DFT results

Ga-Zn-O in the amorphous phase (Ga:Zn at. ratio 2:1), Ga atom (bonded to 4 O; 3.30 Å from the defect) at an O vacancy holding two H (charge 0; as two H on metals; the missing O was bonded to 3 Ga; nearest metals Ga at 1.6 Å, Ga at 2.2 Å, Ga at 3.1 Å, Zn at 3.2 Å and Ga at 3.3 Å) by LAK on r²SCAN geometries (remark: such values missed their lab check; a learned potential made the glass) => ⁷¹Ga NMR quadrupolar coupling parameter C_Q -13.4 MHz
amorphous InGaZnO4 of low density (4.75 g/cm³), Ga atom (bonded to 4 O; 2.47 Å from the defect) at interstitial H (charge +1; as a hydroxyl; nearest metals Ga at 2.5 Å, Ga at 2.7 Å, In at 2.8 Å, Ga at 3.3 Å and Ga at 3.9 Å) by HSE06 on r²SCAN geometries (remark: such values missed their lab check; a learned potential made the glass; includes a lasting rearrangement of the glass) => ⁷¹Ga NMR quadrupolar coupling parameter C_Q 20.5 MHz
amorphous In-Ga-Zn oxide (In:Ga:Zn = 3:1:2), Ga atom (bonded to 4 O at 1.83 to 1.86 Å), defect-free, quenched sample 1 by r2SCAN (remark: such values missed their lab check; a learned potential made the glass) => ⁷¹Ga NMR quadrupolar coupling parameter C_Q -11.0 MHz, EFG asymmetry parameter η 0.50
amorphous mixed oxide of indium, gallium and zinc in the atomic proportions 3:2:1, Ga atom (bonded to 4 O at 1.82 to 2.01 Å), defect-free, quenched sample 1 by HSE06 on r²SCAN geometries (remark: such values missed their lab check; a learned potential made the glass; the sign means little, as η is near 1) => ⁷¹Ga NMR quadrupolar coupling parameter C_Q 24.0 MHz
In-Ga-O in the amorphous phase (In:Ga at. ratio 1:5), Ga atom (bonded to 5 O at 1.89 to 2.05 Å), defect-free, quenched sample 1 by r²SCAN with semicore states (remark: such values missed their lab check; a learned potential made the glass) => ⁷¹Ga NMR quadrupolar coupling parameter C_Q 17.1 MHz
amorphous In-Ga-Zn oxide (In:Ga:Zn = 2:1:2), Ga atom (bonded to 4 O; 3.10 Å from the defect) at interstitial H (charge -1; as a hydroxyl; nearest metals Zn at 2.5 Å, In at 2.6 Å, Ga at 2.6 Å, Zn at 2.6 Å and Zn at 2.7 Å) by LAK on r²SCAN geometries (remark: such values missed their lab check; a learned potential made the glass; it may ionize in a larger cell; metals trap two of the electrons, and in HSE06 such forms are almost never as stable as charge +1; the sign means little, as η is near 1) => ⁷¹Ga NMR quadrupolar coupling parameter C_Q -13.6 MHz
In-Ga-O in the amorphous phase (In:Ga at. ratio 3:1), Ga atom (neighbours O at 1.80, 1.85 and 1.87 Å; H at 1.61 Å; nearest metal In at 3.02 Å; 1.61 Å from the defect) at an O vacancy holding two H (charge 0; as two H on metals; the missing O was bonded to 1 In and 2 Ga; nearest metals Ga at 1.8 Å, In at 2.2 Å, Ga at 2.5 Å, Ga at 2.9 Å and Ga at 3.5 Å) by HSE06 on r²SCAN geometries (remark: such values missed their lab check; a learned potential made the glass) => ⁷¹Ga NMR quadrupolar coupling parameter C_Q 14.2 MHz, EFG asymmetry parameter η 0.69
amorphous In-Ga-Zn oxide (In:Ga:Zn = 2:3:1), Ga atom (bonded to 4 O at 1.84 to 1.88 Å), defect-free, quenched sample 2 by HSE06 on r²SCAN geometries (remark: such values missed their lab check; a learned potential made the glass) => ⁷¹Ga NMR quadrupolar coupling parameter C_Q 13.6 MHz
amorphous mixed oxide of indium, gallium and zinc in the atomic proportions 1:1:2, Ga atom (bonded to 4 O at 1.84 to 1.88 Å), defect-free, quenched sample 4 by r2SCAN (remark: such values missed their lab check; a learned potential made the glass) => ⁷¹Ga NMR quadrupolar coupling parameter C_Q -10.7 MHz, EFG asymmetry parameter η 0.82
In-Ga-O in the amorphous phase (In:Ga at. ratio 1:1), Ga atom (bonded to 4 O at 1.81 to 1.93 Å), defect-free, quenched sample 3 by LAK on r²SCAN geometries (remark: such values missed their lab check; a learned potential made the glass) => ⁷¹Ga NMR quadrupolar coupling parameter C_Q -18.2 MHz
amorphous mixed oxide of indium, gallium and zinc in the atomic proportions 4:2:3, Ga atom (neighbours O at 1.80, 1.83 and 1.94 Å; H at 1.58 Å; nearest metal Zn at 2.93 Å; 1.58 Å from the defect) at an O vacancy holding two H (charge +2; as one H on metal and a hydroxyl; the missing O was bonded to 1 In, 1 Ga and 2 Zn; nearest metals Ga at 1.8 Å, Zn at 2.1 Å, In at 2.5 Å, Zn at 2.9 Å and Zn at 3.5 Å) by HSE06 on r²SCAN geometries (remark: such values missed their lab check; a learned potential made the glass) => ⁷¹Ga NMR quadrupolar coupling parameter C_Q 25.3 MHz, EFG asymmetry parameter η 0.34
non-crystalline Ga2O3, Ga atom (bonded to 4 O at 1.86 to 1.88 Å), defect-free, quenched sample 1 by r2SCAN (remark: such values missed their lab check; a learned potential made the glass) => ⁷¹Ga NMR quadrupolar coupling parameter C_Q 19.0 MHz, EFG asymmetry parameter η 0.16
In-Ga-O in the amorphous phase (In:Ga at. ratio 1:2), Ga atom (bonded to 4 O; 2.71 Å from the defect) at interstitial H (charge +1; as a hydroxyl; nearest metals Ga at 2.4 Å, Ga at 2.4 Å, Ga at 2.7 Å, Ga at 2.8 Å and Ga at 3.0 Å) by HSE06 on r²SCAN geometries (remark: such values missed their lab check; a learned potential made the glass; includes a lasting rearrangement of the glass) => ⁷¹Ga NMR quadrupolar coupling parameter C_Q -12.7 MHz
amorphous mixed oxide of indium, gallium and zinc in the atomic proportions 1:3:6, Ga atom (bonded to 4 O at 1.79 to 1.87 Å), defect-free, quenched sample 2 by HSE06 on r²SCAN geometries (remark: such values missed their lab check; a learned potential made the glass) => ⁷¹Ga NMR quadrupolar coupling parameter C_Q -18.3 MHz
amorphous mixed oxide of indium, gallium and zinc in the atomic proportions 10:1:1, Ga atom (bonded to 5 O at 1.90 to 1.97 Å), defect-free, quenched sample 3 by LAK on r²SCAN geometries (remark: such values missed their lab check; a learned potential made the glass) => ⁷¹Ga NMR quadrupolar coupling parameter C_Q 14.8 MHz
Ga-Zn-O in the amorphous phase (Ga:Zn at. ratio 5:1), Ga atom (bonded to 4 O at 1.85 to 1.97 Å), defect-free, quenched sample 1 by LAK on r²SCAN geometries (remark: such values missed their lab check; a learned potential made the glass; the sign means little, as η is near 1) => ⁷¹Ga NMR quadrupolar coupling parameter C_Q -16.6 MHz
amorphous In-Ga-Zn oxide (In:Ga:Zn = 1:2:1), Ga atom (bonded to 4 O at 1.81 to 1.93 Å), defect-free, quenched sample 1 by LAK on r²SCAN geometries (remark: such values missed their lab check; a learned potential made the glass) => ⁷¹Ga NMR quadrupolar coupling parameter C_Q 16.7 MHz
amorphous mixed oxide of indium, gallium and zinc in the atomic proportions 1:3:2, Ga atom (bonded to 4 O; 3.74 Å from the defect) (the higher in coupling of 2 such) at an O vacancy (charge 0; the missing O was bonded to 3 Ga; nearest metals Ga at 1.4 Å, Ga at 1.7 Å, Ga at 2.1 Å, Ga at 3.5 Å and Ga at 3.5 Å) by HSE06 on r²SCAN geometries (remark: such values missed their lab check; a learned potential made the glass) => ⁷¹Ga NMR quadrupolar coupling parameter C_Q 15.7 MHz
amorphous In-Ga-Zn oxide (In:Ga:Zn = 4:1:1), Ga atom (bonded to 4 O at 1.83 to 1.89 Å), defect-free, quenched sample 3 by r²SCAN with semicore states (remark: such values missed their lab check; a learned potential made the glass) => ⁷¹Ga NMR quadrupolar coupling parameter C_Q -9.8 MHz
amorphous mixed oxide of indium, gallium and zinc in the atomic proportions 3:1:1, Ga atom (bonded to 5 O at 1.88 to 1.99 Å), defect-free, quenched sample 2 by HSE06 on r²SCAN geometries (remark: such values missed their lab check; a learned potential made the glass) => ⁷¹Ga NMR quadrupolar coupling parameter C_Q 18.1 MHz
In-Ga-O in the amorphous phase (In:Ga at. ratio 2:1), Ga atom (bonded to 4 O; 3.46 Å from the defect) at an O vacancy (charge 0; the missing O was bonded to 2 In and 1 Ga; nearest metals In at 1.5 Å, In at 1.8 Å, Ga at 1.9 Å, Ga at 3.5 Å and In at 3.6 Å) by LAK on r²SCAN geometries (remark: such values missed their lab check; a learned potential made the glass) => ⁷¹Ga NMR quadrupolar coupling parameter C_Q -12.1 MHz
Ga-Zn-O in the amorphous phase (Ga:Zn at. ratio 1:5), Ga atom (bonded to 4 O; 2.95 Å from the defect) at an O vacancy holding two H (charge 0; as two H on metals; the missing O was bonded to 2 Ga and 1 Zn; nearest metals Ga at 1.7 Å, Zn at 1.9 Å, Ga at 2.9 Å, Zn at 3.4 Å and Zn at 3.6 Å) by r2SCAN (remark: such values missed their lab check; a learned potential made the glass; includes a lasting rearrangement of the glass; the sign means little, as η is near 1) => ⁷¹Ga NMR quadrupolar coupling parameter C_Q 14.9 MHz, EFG asymmetry parameter η 1
amorphous mixed oxide of indium, gallium and zinc in the atomic proportions 2:1:3, Ga atom (bonded to 4 O; 2.83 Å from the defect) at interstitial H (charge -1; as H on metal; nearest metals In at 1.7 Å, Ga at 2.6 Å, Zn at 2.7 Å, Ga at 2.8 Å and Zn at 3.1 Å) by LAK on r²SCAN geometries (remark: such values missed their lab check; a learned potential made the glass; usually not the lowest form at this charge; includes a lasting rearrangement of the glass) => ⁷¹Ga NMR quadrupolar coupling parameter C_Q 16.4 MHz
amorphous In-Ga-Zn oxide (In:Ga:Zn = 5:1:3), Ga atom (bonded to 4 O; 2.46 Å from the defect) at interstitial H (charge -1; as a hydroxyl; nearest metals Zn at 2.4 Å, Ga at 2.5 Å, In at 2.6 Å, In at 2.7 Å and In at 2.8 Å) by r2SCAN (remark: such values missed their lab check; a learned potential made the glass; metals trap two of the electrons, and in HSE06 such forms are almost never as stable as charge +1) => ⁷¹Ga NMR quadrupolar coupling parameter C_Q 21.1 MHz, EFG asymmetry parameter η 0.51
amorphous In-Ga-Zn oxide (In:Ga:Zn = 1:4:1), Ga atom (bonded to 4 O and 1 H; to 4 O without the defect; 1.79 Å from the defect) at interstitial H (charge -1; as H on metal; nearest metals Zn at 1.6 Å, Ga at 1.8 Å, Ga at 2.7 Å, Ga at 3.4 Å and Ga at 3.4 Å) by LAK on r²SCAN geometries (remark: such values missed their lab check; a learned potential made the glass; usually not the lowest form at this charge) => ⁷¹Ga NMR quadrupolar coupling parameter C_Q 9.8 MHz
amorphous mixed oxide of indium, gallium and zinc in the atomic proportions 2:1:1, Ga atom (bonded to 4 O at 1.81 to 1.94 Å), defect-free, quenched sample 3 by LAK on r²SCAN geometries (remark: such values missed their lab check; a learned potential made the glass) => ⁷¹Ga NMR quadrupolar coupling parameter C_Q 19.8 MHz